Calculated properties

When a Ga atom (bonded to 4 O at 1.79 to 1.91 Å) in amorphous Ga-Zn-O with Ga:Zn = 5:1 (defect-free, quenched sample 3) is calculated with HSE06 on r2SCAN geometries (remark: such values missed their lab check; a learned potential made the glass), the ⁷¹Ga NMR quadrupolar coupling parameter C_Q is -24.7 MHz. When a Cl atom (in Cl3Si; bonded to Si; one of 3 alike) of reacted SiHCl3 (split into Cl3HOSi (with OH from the slab, with no bond to the surface) and H (on Ge)) on Ge(100)-(2×1) slab with one OH at the same end of every dimer in a row and one H at the opposite end (coverage 0.78 per nm²) is calculated with r2SCAN+rVV10 (remark: other products may be lower), the length of the Cl–Si bond is 2.04 Å and the height above the topmost non-hydrogen atom of the adsorbate-free surface is 2.1 Å. We ran PBEsol on r2SCAN geometries on Li_i migration in HfB2 (hafnium diboride) (P6/mmm) (remark: not checked against measurements) and found that its migration energy in the (001) plane is 0.73 eV and its 3D migration barrier is 1.74 eV. When gaseous CaF2 (name: calcium difluoride) is calculated with binary-encounter-Bethe (BEB) theory on Hartree-Fock orbitals with an ωB97M-V threshold (remark: this method missed its lab check), the maximum total electron-impact ionization cross section is 5.24 Å². We ran PBEsol on HSE06 geometries on an O vacancy (charge 0; 5.4 Å into the amorphous SiO2 from the interface at the C face (000-1) of 4H-SiC; nearest its centre are Si at 1.4 Å, Si at 1.4 Å and O at 2.2 Å) in a stack of nitrided SiO2/4H-SiC (polar faces) (remark: atoms' shifts narrowly missed their lab check; one small model of the interface) and found that its defect-induced initial-state Si 2p binding-energy shift for one atom 4.2 Å from the defect center (lower-valued of 2 site types at that distance) is 0.02 eV, its defect-induced Si 2p BE shift without final-state effects (one atom 4.2 Å from the defect center, higher signed value of the 2 site types there) is 0.10 eV and its defect-induced initial-state ΔEB(Si 2p) for one atom at a distance of 4.3 Å from the defect center is 0.07 eV. When the gas-phase reaction Cr(Me-amd)3 + H2O → Cr(OH)(Me-amd)2 + HMe-amd (Me-amd: N,N'-dimethylacetamidinato) is calculated with transition-state theory on r2SCAN-D4//PBE0-D3(BJ) (remark: not checked against measurements; the saddle lies below the separated products; a lower saddle may have been missed; the barrier from the reactants' complex may be much higher), the common logarithm of the pseudo-unimolecular rate constant in s⁻¹ at 200 °C with the co-reactant at 100 Pa is -0.8, the common logarithm of the pseudo-unimolecular rate constant in s⁻¹ at 300 °C with the co-reactant at 100 Pa is -0.3 and the common logarithm of the pseudo-unimolecular rate constant in s⁻¹ at 400 °C with the co-reactant at 100 Pa is 0.0. We ran rev-vdW-DF2 on the decomposition of SiI3CH3* to SiI2CH3* and I* on the Sc/Si-terminated (010) surface of ScSi indexed with c < a < b (remark: it probably has a faster way to split; an earlier saddle may be higher; a reactant or product has no intact minimum) and found that its length of the breaking Si-I bond in the transition state is 3.85 Å, its imaginary frequency of the transition state (magnitude, rigid slab) is 21 cm^-1 and its net atomic Bader charges summed over the adsorbate in the transition state is -1.46 e. We ran rev-vdW-DF2//r2SCAN+rVV10 on SiBr4 adsorbed on Si(111), with one H on each top Si atom (coverage 0.87 per nm², intact) (remark: not checked against measurements) and found that its electronic adsorption energy ΔE_ads, exothermic negative is -0.34 eV. When In substituting for Al at the As core of a 30° Shockley partial in AlAs (aluminum arsenide) (F-43m) (Burgers vector 1/6⟨112⟩, line along ⟨110⟩, glide plane (111), core structure: glide set, with its core atoms paired along the line, one defect per 16.1 Å of line) is calculated with DFT (r2SCAN), the nearest-neighbour distance of In in the bulk, charge state 0 is 2.60 Å, the Lowdin charge of In, bulk defect in charge state 0 is 0.29 e and the relaxation volume Ω_rel in the bulk for charge state 0 is 9.7 Å^3. When gaseous TiCl4(py) (name: tetrachloro(pyridine)titanium) is calculated with binary-encounter-Bethe (BEB) theory on Hartree-Fock orbitals with an ωB97M-V threshold (remark: not checked against measurements), the ⟨σ_ion v⟩ for Maxwellian electrons at kT_e = 2 eV is 4e-16 m³/s, the ⟨σ_ion v⟩ for Maxwellian electrons at kT_e = 3 eV is 4e-15 m³/s, the ⟨σ_ion v⟩ for Maxwellian electrons at kT_e = 5 eV is 3e-14 m³/s and the ⟨σ_ion v⟩ for Maxwellian electrons at kT_e = 10 eV is 1.7e-13 m³/s. We ran r2SCAN on r2SCAN+rVV10 geometries on a surface O atom (bonded to 2 Hf, and to Si of the adsorbate; 0.1 Å above the adsorbate-free surface's top heavy atom) beside intact adsorbed Si2Cl6 on bare (-111) surface of monoclinic HfO2 (coverage 0.76 per nm²) (remark: at best metastable, as a reacted form is lower) and found that its ground-state QTAIM charge of O is -1.49 e and its QTAIM charge of O in the presence of the core hole, including the hole's charge is -0.89 e. When the reaction HCOOH* → COOH* + H* on Ir(111) precovered with 7.8 Cl per nm² (1.03 nm² cell) is calculated with optB88-vdW//rev-vdW-DF2 (remark: the same calculation in rev-vdW-DF2 missed its lab check on clean surfaces' barriers; the layer rearranges into a higher form than its reference, and a lower one may exist; the search may have missed a lower arrangement of the layer), the energy barrier for the surface reaction from the adsorbed initial state is 0.64 eV, the reverse reaction barrier with respect to separately adsorbed products is 0.90 eV and the ETS − E(gas-phase reactant) is 0.28 eV. When the first intermediate (INT1) of the HF2⁻-induced Si-Si bond cleavage in SiF3-SiH2OH (silicon cluster model) in water (3 further explicit waters, etchant at 1 mol/L, associative path; at this point: adduct) is calculated with B3LYP-D4/C-PCM, the Si–Si(leaving group) distance is 2.343 Å. When the (Vac_P–Sn_In) defect complex in zinc-blende indium phosphide (F-43m) (charge +2) is calculated with DFT (r2SCAN), the avg. Bader charge (3 P sites, 3.2 Å from defect center) is -0.83 e, the avg. Bader charge (3 In sites, 3.4 Å from defect center) is 0.75 e, the avg. Bader charge (2 P sites, 4.3 Å from defect center) is -0.80 e, the avg. Bader charge (6 In sites, 4.4 Å from defect center) is 0.83 e and the avg. Bader charge (3 P sites, 5.1 Å from defect center) is -0.80 e. When an ordered monolayer of the phosphonic acid C12H27O3P (R-PO(OH)2 → RPO3H* + ½ H2, R = dodecyl) on Ta(110) (clean surface) is calculated with optB88-vdW on rev-vdW-DF2 geometries (remark: this kind of calculation missed its lab check), the surface coverage that minimizes the energy per molecule (out of 3.72, 4.35 and 5.21) is 3.72 molecules/nm². When diamond(111), with one H on each top C atom, after adsorbing 1.1 HCl per nm² (0.88 nm² cell) is calculated with HSE06//r2SCAN+rVV10 (remark: a rebuilt layer, which a real surface needn't reach; r2SCAN+rVV10 missed its lab check on level shifts), the E_VBM − E_vac for the upper half of the slab is -4.67 eV and the lowest empty level of the top half of the slab, measured from vacuum is -0.76 eV. When CH3CH2I* → C2H5* + I* on Mo(110) precovered with 1.7 C6H6/nm² (1.75 nm² cell) is calculated with rev-vdW-DF2 (remark: this method missed its lab check on clean surfaces' barriers; the clean surface's cell may differ in width; further bonds break past the saddle), the difference in gas-referenced transition-state energy between the covered and clean surfaces (covered − clean) is -0.14 eV. When the acid dissociation [Ni(CH2N5)2(H2O)4] ⇌ [Ni(CH2N5)2(OH)(H2O)3]⁻ + H⁺ in water (ligand, in any protonation state: 5-aminotetrazolate) is calculated with PBE0-D3(BJ)/SMD//B3LYP-D4 with no outer waters and a literature proton hydration energy (remark: the same calculation in ωB97M-V/SMD missed its lab check; the method's mean absolute error on like measurements is 4.1 log units; a species may have a lower form), the pK_a at 25 °C is 15.2. When one impact of a neutral 25 eV Ar atom on bare monoclinic ZrO2(-111) (incident along the normal, aimed at a point 0.1 Å from the highest Zr atom, on a line that passes 1.71 Å from O at the top and 0.10 Å from Zr 0.9 Å below the top, slab at 0 K) is calculated with r2SCAN molecular dynamics (remark: one trajectory, not a mean), the largest depth attained by Ar along the inward normal from the uppermost host atom (negative above it) is -0.58 Å, the projectile–O distance of closest approach is 2.03 Å, the projectile–Zr distance of closest approach is 1.60 Å, the largest kinetic energy acquired by a recoiling O atom of the target is 3.19 eV and the largest kinetic energy acquired by a recoiling Zr atom of the target is 14.68 eV. We ran DFT (r2SCAN) on K substituting for W in amorphous W64B20N16 (mean over sites) (remark: not checked against measurements; a learned potential made the glass) and found that its site-substitution energy against elemental bulk K and W is 4.85 eV. We ran PBEsol on HSE06 geometries on the (Fe_Ga–Ca_Ga) defect complex in wurtzite gallium nitride (charge -1, spin 5/2, about Cs symmetry, nucleus: Ga with 4 N at 1.95 to 1.96 Å, 3.16 Å from the atom with the most spin) and found that its ⁶⁹Ga nuclear quadrupole coupling eQV_zz/h is 1.63 MHz and its Voronoi spin population of the atom is 0.012 electrons. We ran r2SCAN+rVV10 on a bilayer of GaSe-type Ga2SSe (Se-Ga-Ga-S from the bottom) on HfS2 sliding from AbC AccA to AbC BaaB stacking (sites lettered from the bottom, anions in capitals, strained to a common lattice) (remark: not checked against measurements; the shear stress is rough) and found that its maximum interlayer shear stress for sliding out of AbC AccA stacking is 332 MPa. We ran DFT (r2SCAN) on the (Li_Al–B_Al) defect complex in w-aluminum nitride (charge -2) and found that its Bader charge on a single N atom at 1.0 Å from the defect centre is -2.31 e, its avg. Bader charge (2 N sites, 2.3 Å from defect center) is -2.33 e, its avg. Bader charge (2 Al sites, 2.5 Å from defect center) is 2.39 e, its avg. Bader charge (2 N sites, 2.6 Å from defect center) is -2.35 e, its avg. Bader charge (2 Al sites, 2.6 Å from defect center) is 2.39 e and its Bader charge on a single N atom at 3.1 Å from the defect centre is -2.32 e. When the reaction CH3CH(CH)N* → CH3C(CH)N* + H* on Co/Si-terminated CoSi2(110) is calculated with r2SCAN+rVV10//rev-vdW-DF2 (remark: the same calculation in rev-vdW-DF2 missed its lab check), the energy barrier for the surface reaction from the adsorbed initial state is 0.65 eV.